LC-ωPBE-D3(BJ)/SMD//B3LYP-D4 with no outer waters and a literature proton hydration energy gives the aqueous equilibrium [VCl(H2O)5]²⁺ ⇌ [VCl(OH)(H2O)4]⁺ + H⁺ (remark: the same calculation in ωB97M-V/SMD missed its lab check; the method's mean absolute error on like measurements is 4.1 log units) an ionisation constant pKa at 25 °C of -1.8.